Simulation summary

According to r²SCAN, amorphous Ho0.7Tb0.3O1.5/GaN (remark: a learned potential made the glass) has a density of the insulating layer of 8.391 g/cm3 and a high-frequency dielectric constant of the insulator of 3.852.
According to r²SCAN, amorphous B0.8Al0.2O1.5 on GaN (remark: a learned potential made the glass) has a density of the insulating layer of 1.843 g/cm3 and a high-frequency dielectric constant of the insulator of 2.093.
According to r²SCAN, amorphous GeO1.71N0.19/GaN (remark: a learned potential made the glass) has a density of the insulating layer of 3.730 g/cm3 and a high-frequency dielectric constant of the insulator of 2.779.
At the r²SCAN level, amorphous Mg0.6Ga0.4O1.2/4H-SiC (remark: a learned potential made the glass) shows a density of the insulating layer of 3.887 g/cm3 and a high-frequency dielectric constant of the insulator of 3.088.
At the r²SCAN level, amorphous Ta0.7Ca0.3O1.49N0.37/GaN (remark: a learned potential made the glass) shows a density of the insulating layer of 6.514 g/cm3 and a high-frequency dielectric constant of the insulator of 4.153.
At the r²SCAN level, amorphous Al0.6La0.4O0.91N0.39 on GaN (remark: a learned potential made the glass) shows a density of the insulating layer of 4.478 g/cm3 and a high-frequency dielectric constant of the insulator of 3.876.
According to r²SCAN, amorphous Ti0.5Zr0.5O1.45N0.36/GaN (remark: a learned potential made the glass) has a density of the insulating layer of 4.652 g/cm3 and a high-frequency dielectric constant of the insulator of 5.665.
According to r²SCAN, amorphous Ga2O3 on 3C-SiC (remark: a learned potential made the glass; this method failed its lab check) has a density of the insulating layer of 4.987 g/cm3 and a high-frequency dielectric constant of the insulator of 3.396.